Simulation summary

r2SCAN+rVV10 predicts that the (0001) surface of Ti6Sn5 (space group P63/mmc) has a surface energy of 1.64 J/m². r2SCAN+rVV10 predicts that the TlZrTe2(0001) surface (space group R-3m) has a surface energy of 0.35 J/m². r2SCAN+rVV10 gives the MgI2(001) surface (space group P42/nmc) a surface energy of 0.09 J/m². r²SCAN gives the (101) surface of La3Ta2N6 (space group I4/mmm) a surface energy of 1.33 J/m². r2SCAN+rVV10 predicts that the (0001) surface of KZnSb (space group P63/mmc) has a surface energy of 0.48 J/m². As measured, Pt (Fm-3m) has a mean surface energy of 2.28 J/m² (solid at melting point). r2SCAN+rVV10 gives the fcc Pt(111) surface a surface energy of 2.09 J/m². PBE predicts that the (011) surface of LiBa2Pt2 (space group Immm) has a surface energy of 0.47 J/m². r²SCAN predicts that the Pd6P(101) surface (space group I4/mmm) has a surface energy of 1.55 J/m². r²SCAN gives the Ti2ZnN MAX phase(0001) surface a surface energy of 1.97 J/m². r²SCAN gives the HfNF(011) surface (space group Fdd2) a surface energy of 1.08 J/m². r2SCAN+rVV10 predicts that the Ac2RuIn(001) surface (space group Pmmn) has a surface energy of 0.63 J/m². PBE gives the CaPb3(221) surface (space group Pm-3m) a surface energy of 0.47 J/m². r²SCAN gives the alpha-PbO2-type MgF2(111) surface a surface energy of 0.83 J/m². r2SCAN+rVV10 gives the RbCu2Si(0001) surface (space group P63/mmc) a surface energy of 0.51 J/m². r2SCAN+rVV10 gives the (01-1) surface of LuPS4 (space group P-1) a surface energy of 0.25 J/m². PBE predicts that the (211) surface of B2 ScRh (space group Pm-3m) has a surface energy of 1.77 J/m².